Simulation summary

Li2PdH4 [Cmce]
functional: r2SCAN
formation energy: -0.4 eV/atom

ZnBe₄Pd [F-43m, no. 216]
functional: r2SCAN
formation energy: -0.3 eV/atom

palladium thiophosphate [P-3m1, no. 164]
functional: r2SCAN+rVV10
formation energy: -0.4 eV/atom

Ba₂SeO₅ [I4mm, no. 107]
functional: r2SCAN
formation energy: -2.1 eV/atom

TcLaB₂ [Amm2, no. 38]
functional: r2SCAN+rVV10
formation energy: -0.1 eV/atom

Yb2InPb2 [P4/mbm]
functional: r2SCAN
formation energy: -0.5 eV/atom

Al4SnS4 [Pa-3]
functional: r2SCAN
formation energy: -0.9 eV/atom

MgNi4O5 [I4/m]
functional: r2SCAN
formation energy: -1.5 eV/atom

ordered SrGa₁.₂₅Al₀.₇₅O₄ [P1, no. 1]
functional: r2SCAN
formation energy: -2.8 eV/atom

RaHfS3 [P63/mmc]
functional: r2SCAN+rVV10
formation energy: -2.1 eV/atom

CdSrS₂ [Pnma, no. 62]
functional: r2SCAN
formation energy: -1.6 eV/atom

dibromine monoxide [Pna2₁, no. 33]
functional: r2SCAN+D4
formation energy: 0.2 eV/atom

Y3MgRu2 [P4/mmm]
functional: r2SCAN+rVV10
formation energy: -0.3 eV/atom

PbInRh₃S₂ [R-3m, no. 166]
functional: r2SCAN
formation energy: -0.6 eV/atom

Hg₂BiCl₅ [Pmc2₁, no. 26]
functional: r2SCAN
formation energy: -0.9 eV/atom

LaCuAsH [P3m1]
functional: r2SCAN
formation energy: -1.0 eV/atom